First-principles data

Compound & System & Functional & Remark & Result \\
\hline
amorphous multicomponent oxide with In, Ga and Zn cations in a mole ratio of 10:1:1 & In atom (neighbours O at 2.09, 2.10, 2.18, 2.21, 2.26 and 2.51 Å; nearest metal Zn at 2.96 Å; 6.87 Å from the defect) at an O vacancy holding one H (charge 0; as H on metal; the missing O was bonded to 3 In and 1 Ga; nearest metals Ga at 1.8 Å, In at 2.3 Å, In at 2.5 Å, In at 2.8 Å and In at 3.5 Å) & r2SCAN & not checked against measurements; a learned potential made the glass; it may ionize in a larger cell; this method's Ga and In couplings were 30 to 70% too small in two measured radicals; the isotropic part lacks core polarization; this form is never the stable one in HSE06 & ¹¹⁵In hyperfine tensor average (A$_{xx}$ + A$_{yy}$ + A$_{zz}$)/3 160 MHz; principal hyperfine parameter A$_{ii}$ of ¹¹⁵In (smallest in magnitude) 155 MHz; intermediate-magnitude principal value of the ¹¹⁵In hyperfine tensor 156 MHz; principal ¹¹⁵In hyperfine coupling constant of greatest magnitude 169 MHz \\
amorphous multicomponent oxide with In, Ga and Zn cations in a mole ratio of 3:1:2 & In atom (neighbours O at 2.08, 2.08, 2.09, 2.21 and 2.25 Å; nearest metal In at 3.18 Å; 4.88 Å from the defect) at an O vacancy with one H 2.2 Å away (charge 0; as H on metal; the missing O was bonded to 2 In and 1 Ga; the metals nearest to the vacant site are Ga at 1.7 Å, In at 2.0 Å, In at 2.4 Å, Ga at 3.4 Å and Zn at 3.5 Å) & LAK on r2SCAN geometries & not checked against measurements; a learned potential made the glass; the isotropic part lacks core polarization; this form is never the stable one in HSE06 & ¹¹⁵In hyperfine tensor average (A$_{xx}$ + A$_{yy}$ + A$_{zz}$)/3 120 MHz; principal hyperfine parameter A$_{ii}$ of ¹¹⁵In (smallest in magnitude) 115 MHz; intermediate-magnitude principal value of the ¹¹⁵In hyperfine tensor 116 MHz; principal ¹¹⁵In hyperfine coupling constant of greatest magnitude 130 MHz \\
amorphous multicomponent oxide with In, Ga and Zn cations in a mole ratio of 2:1:1 & metal with the most spin at an O vacancy (charge +1) & r2SCAN & not checked against measurements; a learned potential made the glass; this method's Ga and In couplings were 30 to 70% too small in two measured radicals; the isotropic part lacks core polarization; such forms are almost never the stable ones; some sites may ionize in a larger cell & mean ¹¹⁵In Fermi-contact coupling over 18 sites that are In 2487 MHz; lowest ¹¹⁵In Fermi contact hyperfine coupling over 18 sites where the metal in question is In 1290 MHz; ¹¹⁵In contact hyperfine constant (max over sites where that atom is In, N = 18) 4032 MHz; 1σ of the isotropic ¹¹⁵In HFC over 18 sites where that metal is In 973 MHz; a$_{iso}$(¹¹⁵In), mean of 11 sites with 4 O bonded 2843 MHz \\
amorphous multicomponent oxide with In, Ga and Zn cations in a mole ratio of 3:1:1 & In atom (neighbours O at 2.08, 2.13, 2.19 and 2.20 Å; nearest metal Ga at 3.05 Å; 1.87 Å from the defect) with the most spin in its sphere at an O vacancy holding one H (charge 0; as H on metal; the missing O was bonded to 2 In and 1 Zn; nearest metals In at 1.9 Å, Zn at 2.0 Å, In at 2.5 Å, Ga at 3.3 Å and In at 3.5 Å) & LAK on r2SCAN geometries & not checked against measurements; a learned potential made the glass; it may ionize in a larger cell; the isotropic part lacks core polarization; this form is never the stable one in HSE06 & ¹¹⁵In hyperfine tensor average (A$_{xx}$ + A$_{yy}$ + A$_{zz}$)/3 3758 MHz; principal hyperfine parameter A$_{ii}$ of ¹¹⁵In (smallest in magnitude) 3653 MHz; intermediate-magnitude principal value of the ¹¹⁵In hyperfine tensor 3655 MHz; principal ¹¹⁵In hyperfine coupling constant of greatest magnitude 3967 MHz \\
amorphous multicomponent oxide with In, Ga and Zn cations in a mole ratio of 1:3:6 & In atom (neighbours O at 2.10, 2.10, 2.11, 2.28 and 2.32 Å; nearest metal Zn at 3.11 Å; 4.26 Å from the defect) at an O vacancy holding one H (charge 0; as H on metal; the missing O was bonded to 1 In, 2 Ga and 1 Zn; nearest metals Zn at 1.7 Å, Ga at 1.9 Å, Ga at 2.3 Å, In at 2.7 Å and Ga at 3.2 Å) & HSE06 on r2SCAN geometries & not checked against measurements; a learned potential made the glass; it may ionize in a larger cell; this method's Ga and In couplings were 30 to 70% too small in two measured radicals; the isotropic part lacks core polarization; this form is never the stable one in HSE06 & ¹¹⁵In hyperfine tensor average (A$_{xx}$ + A$_{yy}$ + A$_{zz}$)/3 299 MHz; principal hyperfine parameter A$_{ii}$ of ¹¹⁵In (smallest in magnitude) 295 MHz; intermediate-magnitude principal value of the ¹¹⁵In hyperfine tensor 295 MHz; principal ¹¹⁵In hyperfine coupling constant of greatest magnitude 307 MHz \\
amorphous InZnO_x (In/Zn = 1/2) & In atom (neighbours O at 2.16, 2.18, 2.26, 2.29 and 2.59 Å; nearest metal Zn at 2.86 Å; 1.78 Å from the defect) with the most spin in its sphere at an O vacancy with one H 2.4 Å away (charge 0; as H on metal; the missing O was bonded to 2 In and 1 Zn; the metals nearest to the vacant site are In at 1.8 Å, Zn at 1.8 Å, In at 2.4 Å, In at 3.1 Å and Zn at 3.7 Å) & r2SCAN & not checked against measurements; a learned potential made the glass; this method's Ga and In couplings were 30 to 70% too small in two measured radicals; the isotropic part lacks core polarization; this form is never the stable one in HSE06 & ¹¹⁵In hyperfine tensor average (A$_{xx}$ + A$_{yy}$ + A$_{zz}$)/3 2683 MHz; principal hyperfine parameter A$_{ii}$ of ¹¹⁵In (smallest in magnitude) 2607 MHz; intermediate-magnitude principal value of the ¹¹⁵In hyperfine tensor 2611 MHz; principal ¹¹⁵In hyperfine coupling constant of greatest magnitude 2832 MHz \\
amorphous multicomponent oxide with In, Ga and Zn cations in a mole ratio of 5:1:6 & In atom (neighbours O at 2.14, 2.18, 2.19 and 2.21 Å; H at 1.88 Å; nearest metal In at 3.10 Å; 1.88 Å from the defect) at an O vacancy with one H 3.5 Å away (charge 0; as H on metal; the missing O was bonded to 3 In; the metals nearest to the vacant site are In at 2.0 Å, In at 2.3 Å, In at 2.5 Å, In at 2.8 Å and Zn at 3.4 Å) & HSE06 on r2SCAN geometries & not checked against measurements; a learned potential made the glass; it may ionize in a larger cell; this method's Ga and In couplings were 30 to 70% too small in two measured radicals; the isotropic part lacks core polarization; this form is never the stable one in HSE06 & ¹¹⁵In hyperfine tensor average (A$_{xx}$ + A$_{yy}$ + A$_{zz}$)/3 154 MHz; principal hyperfine parameter A$_{ii}$ of ¹¹⁵In (smallest in magnitude) 143 MHz; intermediate-magnitude principal value of the ¹¹⁵In hyperfine tensor 144 MHz; principal ¹¹⁵In hyperfine coupling constant of greatest magnitude 175 MHz \\
amorphous InZnO_x (In/Zn = 5/1) & In atom (neighbours O at 2.15, 2.21, 2.21, 2.25, 2.28 and 2.32 Å; nearest metal Zn at 3.23 Å; 6.36 Å from the defect) at an O vacancy holding one H (charge 0; as H on metal; the missing O was bonded to 4 In; nearest metals In at 1.8 Å, In at 2.4 Å, In at 2.7 Å, In at 2.7 Å and Zn at 3.4 Å) & LAK on r2SCAN geometries & not checked against measurements; a learned potential made the glass; it may ionize in a larger cell; the isotropic part lacks core polarization; this form is never the stable one in HSE06 & ¹¹⁵In hyperfine tensor average (A$_{xx}$ + A$_{yy}$ + A$_{zz}$)/3 45.1 MHz; principal hyperfine parameter A$_{ii}$ of ¹¹⁵In (smallest in magnitude) 43.7 MHz; intermediate-magnitude principal value of the ¹¹⁵In hyperfine tensor 43.7 MHz; principal ¹¹⁵In hyperfine coupling constant of greatest magnitude 47.8 MHz \\
amorphous multicomponent oxide with In, Ga and Zn cations in a mole ratio of 1:1:2 & In atom (neighbours O at 2.14, 2.17, 2.18 and 2.18 Å; H at 2.38 Å; nearest metal Zn at 2.75 Å; 2.02 Å from the defect) with the most spin in its sphere at an O vacancy holding one H (charge 0; as H on metal; the missing O was bonded to 3 In and 1 Zn; nearest metals Zn at 1.9 Å, In at 2.0 Å, In at 2.3 Å, In at 2.6 Å and Zn at 3.7 Å) & HSE06 on r2SCAN geometries & not checked against measurements; a learned potential made the glass; it may ionize in a larger cell; this method's Ga and In couplings were 30 to 70% too small in two measured radicals; the isotropic part lacks core polarization; this form is never the stable one in HSE06 & ¹¹⁵In hyperfine tensor average (A$_{xx}$ + A$_{yy}$ + A$_{zz}$)/3 5420 MHz; principal hyperfine parameter A$_{ii}$ of ¹¹⁵In (smallest in magnitude) 5353 MHz; intermediate-magnitude principal value of the ¹¹⁵In hyperfine tensor 5357 MHz; principal ¹¹⁵In hyperfine coupling constant of greatest magnitude 5551 MHz \\
amorphous In-Ga-Zn oxide (In:Ga:Zn = 4:2:3) & In atom (neighbours O at 2.07, 2.08, 2.08, 2.23 and 2.38 Å; nearest metal In at 2.97 Å; 6.09 Å from the defect) at an O vacancy holding one H (charge 0; as H on metal; the missing O was bonded to 2 In and 1 Zn; nearest metals Zn at 1.8 Å, In at 1.8 Å, In at 3.3 Å, Ga at 3.5 Å and In at 3.5 Å) & LAK on r2SCAN geometries & not checked against measurements; a learned potential made the glass; it may ionize in a larger cell; the isotropic part lacks core polarization; this form is never the stable one in HSE06 & ¹¹⁵In hyperfine tensor average (A$_{xx}$ + A$_{yy}$ + A$_{zz}$)/3 47.4 MHz; principal hyperfine parameter A$_{ii}$ of ¹¹⁵In (smallest in magnitude) 45.1 MHz; intermediate-magnitude principal value of the ¹¹⁵In hyperfine tensor 46.7 MHz; principal ¹¹⁵In hyperfine coupling constant of greatest magnitude 50.3 MHz \\
amorphous InGaO_x (In/Ga = 3/1) & In atom (neighbours O at 2.12, 2.17, 2.18, 2.21, 2.22 and 2.32 Å; nearest metal In at 3.27 Å; 5.33 Å from the defect) at an O vacancy holding one H (charge 0; as H on metal; the missing O was bonded to 2 In and 1 Ga; nearest metals In at 2.0 Å, Ga at 2.2 Å, Ga at 2.9 Å, In at 3.3 Å and In at 3.6 Å) & LAK on r2SCAN geometries & not checked against measurements; a learned potential made the glass; it may ionize in a larger cell; the isotropic part lacks core polarization; this form is never the stable one in HSE06 & ¹¹⁵In hyperfine tensor average (A$_{xx}$ + A$_{yy}$ + A$_{zz}$)/3 233 MHz; principal hyperfine parameter A$_{ii}$ of ¹¹⁵In (smallest in magnitude) 230 MHz; intermediate-magnitude principal value of the ¹¹⁵In hyperfine tensor 230 MHz; principal ¹¹⁵In hyperfine coupling constant of greatest magnitude 240 MHz \\
amorphous multicomponent oxide with In, Ga and Zn cations in a mole ratio of 1:4:1 & In atom (neighbours O at 2.06, 2.12 and 2.28 Å; nearest metal Ga at 2.80 Å; 1.72 Å from the defect) at an O vacancy with one H 3.0 Å away (charge 0; as a hydroxyl; the missing O was bonded to 1 In and 2 Ga; the metals nearest to the vacant site are Ga at 1.4 Å, In at 1.7 Å, Ga at 1.7 Å, Ga at 3.3 Å and Ga at 3.4 Å) & HSE06 on r2SCAN geometries & not checked against measurements; a learned potential made the glass; it may ionize in a larger cell; this method's Ga and In couplings were 30 to 70% too small in two measured radicals; the isotropic part lacks core polarization & ¹¹⁵In hyperfine tensor average (A$_{xx}$ + A$_{yy}$ + A$_{zz}$)/3 4068 MHz; principal hyperfine parameter A$_{ii}$ of ¹¹⁵In (smallest in magnitude) 4025 MHz; intermediate-magnitude principal value of the ¹¹⁵In hyperfine tensor 4029 MHz; principal ¹¹⁵In hyperfine coupling constant of greatest magnitude 4151 MHz \\
amorphous InZnO_x (In/Zn = 1/1) & In atom (neighbours O at 2.15, 2.20, 2.20, 2.25, 2.25 and 2.26 Å; nearest metal Zn at 2.99 Å; 5.7 Å from the defect) at an O vacancy holding one H (charge 0; as H on metal; the missing O was bonded to 2 In and 1 Zn; nearest metals Zn at 1.9 Å, In at 2.1 Å, In at 2.9 Å, In at 3.2 Å and In at 3.4 Å) & HSE06 on r2SCAN geometries & not checked against measurements; a learned potential made the glass; it may ionize in a larger cell; this method's Ga and In couplings were 30 to 70% too small in two measured radicals; the isotropic part lacks core polarization; this form is never the stable one in HSE06 & ¹¹⁵In hyperfine tensor average (A$_{xx}$ + A$_{yy}$ + A$_{zz}$)/3 69.4 MHz; principal hyperfine parameter A$_{ii}$ of ¹¹⁵In (smallest in magnitude) 68.6 MHz; intermediate-magnitude principal value of the ¹¹⁵In hyperfine tensor 68.9 MHz; principal ¹¹⁵In hyperfine coupling constant of greatest magnitude 70.6 MHz \\
InGaZnO$_4$ in a low-density amorphous state at 4.75 g/cm³ & In atom (neighbours O at 2.09, 2.10, 2.14, 2.21 and 2.22 Å; nearest metal Ga at 2.99 Å; 3.76 Å from the defect) at an O vacancy with one H 3.1 Å away (charge 0; as H on metal; the missing O was bonded to 1 In, 1 Ga and 1 Zn; the metals nearest to the vacant site are In at 1.7 Å, Zn at 2.2 Å, Zn at 3.2 Å, In at 3.4 Å and Ga at 3.4 Å) & r2SCAN & not checked against measurements; a learned potential made the glass; this method's Ga and In couplings were 30 to 70% too small in two measured radicals; the isotropic part lacks core polarization; this form is never the stable one in HSE06 & ¹¹⁵In hyperfine tensor average (A$_{xx}$ + A$_{yy}$ + A$_{zz}$)/3 125 MHz; principal hyperfine parameter A$_{ii}$ of ¹¹⁵In (smallest in magnitude) 122 MHz; intermediate-magnitude principal value of the ¹¹⁵In hyperfine tensor 123 MHz; principal ¹¹⁵In hyperfine coupling constant of greatest magnitude 131 MHz \\
amorphous multicomponent oxide with In, Ga and Zn cations in a mole ratio of 2:1:2 & In atom (neighbours O at 2.07, 2.11, 2.12, 2.16 and 2.18 Å; nearest metal Zn at 3.00 Å; 5.28 Å from the defect) at an O vacancy holding one H (charge 0; as H on metal; the missing O was bonded to 2 Ga and 1 Zn; nearest metals Ga at 1.7 Å, Zn at 1.9 Å, Ga at 2.3 Å, Zn at 3.0 Å and In at 3.4 Å) & HSE06 on r2SCAN geometries & not checked against measurements; a learned potential made the glass; it may ionize in a larger cell; this method's Ga and In couplings were 30 to 70% too small in two measured radicals; the isotropic part lacks core polarization; this form is never the stable one in HSE06 & ¹¹⁵In hyperfine tensor average (A$_{xx}$ + A$_{yy}$ + A$_{zz}$)/3 201 MHz; principal hyperfine parameter A$_{ii}$ of ¹¹⁵In (smallest in magnitude) 196 MHz; intermediate-magnitude principal value of the ¹¹⁵In hyperfine tensor 197 MHz; principal ¹¹⁵In hyperfine coupling constant of greatest magnitude 209 MHz \\
amorphous InZnO_x (In/Zn = 2/1) & In atom (neighbours O at 2.09, 2.14, 2.15, 2.25 and 2.33 Å; nearest metal Zn at 3.09 Å; 2.21 Å from the defect) at an O vacancy with one H 3.1 Å away (charge 0; as H on metal; the missing O was bonded to 3 In and 1 Zn; the metals nearest to the vacant site are In at 1.8 Å, In at 2.2 Å, In at 2.2 Å, In at 3.4 Å and In at 3.5 Å) & LAK on r2SCAN geometries & not checked against measurements; a learned potential made the glass; the structure isn't a minimum in HSE06; the isotropic part lacks core polarization; this form is never the stable one in HSE06 & ¹¹⁵In hyperfine tensor average (A$_{xx}$ + A$_{yy}$ + A$_{zz}$)/3 123 MHz; principal hyperfine parameter A$_{ii}$ of ¹¹⁵In (smallest in magnitude) 111 MHz; intermediate-magnitude principal value of the ¹¹⁵In hyperfine tensor 113 MHz; principal ¹¹⁵In hyperfine coupling constant of greatest magnitude 144 MHz \\